Calculated properties

binary-encounter-Bethe (BEB) theory on Hartree-Fock orbitals with an ωB97M-V threshold predicts that gaseous Ga(acac)2 (name: bis(acetylacetonato)gallium) (remark: not checked against measurements) has a rate coefficient for ionization by electron impact (Maxwell–Boltzmann distribution, k_BT_e = 2 eV) of 2.2e-15 m³/s, a rate coefficient for ionization by electron impact (Maxwell–Boltzmann distribution, k_BT_e = 3 eV) of 8.9e-15 m³/s, a rate coefficient for ionization by electron impact (Maxwell–Boltzmann distribution, k_BT_e = 5 eV) of 4.1e-14 m³/s and a rate coefficient for ionization by electron impact (Maxwell–Boltzmann distribution, k_BT_e = 10 eV) of 2e-13 m³/s.